{"compound": "amorphous SiO2 surface with 1.4 free OH/nm²", "system": "etch step (*O)3Si(OH) + HF(g) + NH3(g) → (*O)3SiF + H2O(g) + NH3(g) (HF replacing OH, with NH3 as the proton's relay), at the Si that starts bonded to O at 1.62, O at 1.63, O at 1.65 and O at 1.66 Å, whose 1.62 Å bond breaks, 1.45 nm² cell", "method": "HSE06-D3(BJ)//r²SCAN+rVV10 with a CCSD(T) cluster correction", "remark": "r2SCAN+rVV10 missed its lab check on barriers; a lower path may exist; one patch of a glass that a learned potential made; one site of one small amorphous model; the surface is metastable, as it has a lower form", "reaction barrier measured from the adsorbed initial state [eV]": 0.66, "barrier height relative to the separated reactants [eV]": -0.62, "energy barrier for the reverse reaction, starting from an intermediate [eV]": 0.45, "overall activation barrier including desorption (largest uphill energy difference from any state to a later one) [eV]": 0.89}
{"compound": "Ge(111) terminated with one F per outermost Ge atom", "system": "etch step (*Ge)2GeF2 + HCl(g) → (*Ge)GeClF2 + *GeH (HCl breaking the Ge-Ge back bond; once the site has reacted with 1 F2), 1.25 nm² cell", "method": "transition-state theory on rev-vdW-DF2//r²SCAN+rVV10", "remark": "r2SCAN+rVV10 missed its lab check on barriers; an adsorbed atom starts beneath the surface; other bonds change too", "log10 of the gas-surface reaction rate per open site in s⁻¹ at 1 Torr and 25 °C, gas phase as the initial state": -7.7, "log10 of the gas-surface reaction rate per open site in s⁻¹ at 1 Torr and 250 °C, gas phase as the initial state": -2.8, "log10 of the gas-surface reaction rate per open site in s⁻¹ at 1 Torr and 600 °C, gas phase as the initial state": -0.1, "log10 of the rate constant (s⁻¹) from the adsorbed state at 25 °C": -1.0, "log10 of the rate constant (s⁻¹) from the adsorbed state at 250 °C": 5.0}
{"compound": "a-InGaO (In:Ga = 1:5)", "system": "Ga atom (bonded to 4 O; 3.87 Å from the defect) (the higher in coupling of 2 such) at an O vacancy (charge +2; the missing O was bonded to 3 Ga; nearest metals Ga at 1.8 Å, Ga at 1.9 Å, Ga at 3.3 Å, Ga at 3.5 Å and Ga at 3.6 Å)", "method": "LAK on r²SCAN geometries", "remark": "such values missed their lab check; a learned potential made the glass; includes a lasting rearrangement of the glass", "⁷¹Ga quadrupole coupling constant (C_Q) [MHz]": -9.0}
{"compound": "Pca2_1 Hf0.5Zr0.5O2(111) ferroelectric capacitor with Ir(111) electrodes under short-circuit boundary conditions", "system": "6 cation planes thick, ordered alloy, fcc Ir strained to fit the film, abrupt single-domain model, polarization counted from cubic fluorite, with 1/2 O removed and 1/2 N added for each outermost cation at its top interface, at the top electrode", "method": "TASK on r²SCAN+rVV10 geometries", "remark": "the same calculation in r2SCAN+rVV10 missed its lab check; includes any change in the interface's bonding", "change in electron Schottky barrier height on polarization reversal (P away from minus toward the electrode) [eV]": 0.28}
{"compound": "BN", "space_group": "F-43m, cubic", "system": "point defect Ni_{B}, charge +1, spin 1, about Cs symmetry, nucleus: N with 4 B at 1.55 to 1.57 Å, 3.97 Å from the atom with the most spin, mean of 2 alike", "method": "r²SCAN on HSE06 geometries", "quadrupolar coupling constant CQ for nitrogen-14 [MHz]": -0.19, "spin-up minus spin-down electron count in the atom's Voronoi cell [electrons]": 0.022}
{"compound": "gaseous InMe3(OMe2)", "system": "name: (dimethyl ether)trimethylindium", "method": "binary-encounter-Bethe (BEB) theory on G0W0 levels//ωB97X-D3(BJ)", "remark": "not checked against measurements", "electron-impact ionization rate constant (Maxwellian EEDF, Te = 2 eV) [m³/s]": 7.1e-16, "electron-impact ionization rate constant (Maxwellian EEDF, Te = 3 eV) [m³/s]": 5.1e-15, "electron-impact ionization rate constant (Maxwellian EEDF, Te = 5 eV) [m³/s]": 3.1e-14, "electron-impact ionization rate constant (Maxwellian EEDF, Te = 10 eV) [m³/s]": 1.6e-13}
{"compound": "the reaction Mo(CH2CHCH2)Cp(CO)2* + O* → Mo(CH2CHCH2)Cp(CO)* + CO2* on Mo(110) precovered with 4.6 O per nm²", "system": "1.75 nm² cell", "method": "RPBE//rev-vdW-DF2", "remark": "the barrier may be too high, as the path starts above the reactants' lowest state", "ΔE‡ from the separately adsorbed reactants [eV]": 2.61}
{"compound": "a-GaZnO (Ga:Zn = 5:1)", "system": "Ga atom (bonded to 4 O; 2.70 Å from the defect) at interstitial H (charge -1; as H on metal; nearest metals Zn at 1.6 Å, Ga at 1.8 Å, Ga at 2.7 Å, Ga at 2.8 Å and Ga at 2.8 Å)", "method": "HSE06 on r²SCAN geometries", "remark": "such values missed their lab check; a learned potential made the glass; usually not the lowest form at this charge", "⁷¹Ga quadrupole coupling constant (C_Q) [MHz]": 8.6}
{"compound": "an O vacancy with added F near the interface of Al2O3 on 4H-SiC(0001)", "system": "0.8 Å into the amorphous Al2O3 from interface 1, the Si face, (0001), of 4H-SiC against Al2O3", "method": "HSE06", "remark": "one site in one model; the glass itself may hold the carrier; includes a wider rearrangement of the stack; this method missed its lab check", "(+1/-1) charge transition level above the VBM of 4H-SiC [eV]": 2.95}
{"compound": "SiH3CH3* dissociation to SiH2CH3* + H* on the (10-12) face of Si-terminated NbSi2 carrying 7.8 CH3 per nm²", "system": "1.53 nm² cell", "method": "RPBE//rev-vdW-DF2", "remark": "not checked against measurements; the surface itself rearranges; the layer rearranges into a higher form than its reference, and a lower one may exist; an adsorbed state may be short-lived; may include a further rebuilding of the surface", "ΔrE for separately adsorbed species [eV]": 0.31}
{"compound": "O vacancy near the interface of HfO2/SiO2 on Si(001) (model 2)", "system": "0.5 Å into the Si from interface 1, the upper (001) face of Si against SiO2, total charge 0, reaction: Si-Si + H2O → Si-OH + H-Si", "method": "r²SCAN+rVV10", "remark": "one path at one site in one model; not checked against measurements", "forward activation energy [eV]": 1.41, "reverse reaction barrier [eV]": 1.64, "energy of reaction (final minus initial state) [eV]": -0.24}
{"compound": "Al", "space_group": "Fm-3m, cubic", "system": "Ti_Al-B_i pair, 108-site supercell", "method": "RPBE on rescaled r²SCAN geometries", "remark": "not checked against measurements; the interaction reaches far, so further shells and periodic images may matter; only an order of magnitude, with no vibrational entropy", "equilibrium log₁₀[c_pair/(c1 c2)] in dilute solution at 100 °C (c1 and c2 for unpaired atoms, all concentrations per host atom)": 4.6, "equilibrium log₁₀[c_pair/(c1 c2)] in dilute solution at 400 °C (c1 and c2 for unpaired atoms, all concentrations per host atom)": 3.0}
{"compound": "a-InZnO (In:Zn = 1:3)", "system": "O atom (bonded to 4 Zn at 1.89 to 2.04 Å), defect-free, quenched sample 7", "method": "r²SCAN with semicore states", "remark": "such values missed their lab check; a learned potential made the glass", "C_Q (e²qQ/h) of ¹⁷O [MHz]": 3.71}
{"compound": "gas-phase dissociation Cr(CO)5(CNMe) → Cr(CO)5 + CNMe", "system": "CNMe: methyl isocyanide", "method": "r²SCAN-D4//ωB97X-D3(BJ)", "remark": "not checked against measurements", "bond dissociation energy D_0 [eV]": 2.07}
{"compound": "Li+Si co-substituted rocksalt AlN (cation-site fractions: 4.17% Li, 8.33% Si)", "system": "stress-free, one quasi-random Al42Si4Li2N48 cell", "method": "HSE06 on r²SCAN+rVV10 geometries", "remark": "the same calculation in r2SCAN+rVV10 missed its lab check", "E − Ewz [meV per formula unit]": 319.4}
{"compound": "a Ga vacancy near the interface of SiO2 on the polar faces of GaN", "system": "1.2 Å into the GaN from interface 2, the N face, (000-1), of GaN against SiO2, at a site bonded to 4 N", "method": "HSE06", "remark": "one site in one model", "net magnetic moment (spin only) in charge state +4 [μB]": 1, "R_min(N-N) across the vacancy (charge +4) [Å]": 1.26, "peak single-atom spin from Hirshfeld population analysis, on N, in the +4 charge state [μB]": 0.78}
{"compound": "near-interface Ga vacancy in a pseudomorphic In0.5Ga0.5As/InP(001) heterostructure", "system": "8.1 Å into the In0.5Ga0.5As from interface 1, at a site bonded to 4 As", "method": "HSE06", "remark": "one site in one model; one charge is only metastable; the defect moves or rebonds away from this site; a broken-symmetry spin state; this method missed its lab check", "energy of the 0/-1 transition level relative to the valence-band edge of In0.5Ga0.5As [eV]": 0.58, "depth of the (0/-1) level below the In0.5Ga0.5As conduction band minimum [eV]": -0.06, "energy of the 0/-1 transition level relative to the valence-band edge of InP [eV]": 1.04, "depth of the (0/-1) level below the InP conduction band minimum [eV]": 0.28}
{"compound": "interstitial O in amorphous In-Ga-Zn oxide (In:Ga:Zn = 1:2:1)", "method": "HISS", "remark": "a learned potential made the glass; not checked against measurements; it may sooner change its charge at most sites; a lower hop is often missed", "standard deviation over sites of the lowest single-hop barrier (charge 0, the O-O bond passes to another pair of O) [eV]": 0.30}
{"compound": "an O vacancy near the interface of Hf0.5Zr0.5O2/SiO2 on Si(001)", "system": "0.1 Å into the amorphous Hf0.5Zr0.5O2 from interface 2, the first interface of SiO2 with Hf0.5Zr0.5O2", "method": "HISS", "remark": "one site in one model; the defect moves or rebonds away from this site; includes a wider rearrangement of the stack; a lower structure may be missing; the same calculation in HSE06 missed its lab check", "trap energy ET − EV for the +2/0 transition, referenced to the Si valence band [eV]": 1.39}
{"compound": "an extra B atom in amorphous Ni50Zr50", "system": "relaxed from the largest voids, mean over sites", "method": "RPBE on r²SCAN geometries", "remark": "the same calculation in r2SCAN missed its lab check; a learned potential made the glass; single hops understate the barrier to diffusion", "migration barrier of the lowest-energy single hop, relative to its starting site [eV]": 0.84}
{"compound": "ferroelectric orthorhombic HfO2", "system": "Mg_{Hf}-Ti_{Hf} complex, charge -1, spin 1/2, about C1 symmetry, nucleus: Mg with 7 O at 2.08 to 2.46 Å, part of the defect, 2.08 Å from the atom with the most spin", "method": "HSE06", "remark": "this charge is never the stable one; the electron may be partly the host's own", "magnesium-25 quadrupole coupling constant eQV_zz/h [MHz]": 9.35, "EFG asymmetry parameter η": 0.38, "spin-up minus spin-down electron count in the atom's Voronoi cell [electrons]": -0.005, "s-orbital spin population in the atom's PAW sphere [electrons]": -0.001, "integrated p spin density inside the atomic PAW sphere [electrons]": -0.001}
{"compound": "amorphous Ga2O3", "system": "O atom (bonded to 3 Ga at 1.84 to 1.98 Å), defect-free, quenched sample 6", "method": "r²SCAN with semicore states", "remark": "such values missed their lab check; a learned potential made the glass", "C_Q (e²qQ/h) of ¹⁷O [MHz]": 6.47}
{"compound": "amorphous phase of In-Ga-Zn-O with 2:1:3 cation stoichiometry", "system": "Zn atom (bonded to 5 O at 1.95 to 2.41 Å), defect-free, quenched sample 4", "method": "r²SCAN with semicore states", "remark": "such values missed their lab check; a learned potential made the glass", "⁶⁷Zn quadrupole coupling C_Q (eQV_zz/h) [MHz]": 17.7}
{"compound": "O adsorbed on clean Ta(110), coverage 13.0 nm⁻²", "system": "reaction O(g) → O(surface), 0.92 nm² cell", "method": "r²SCAN+rVV10", "remark": "this method missed its lab check", "average reaction energy from zero to this coverage [eV]": -7.81}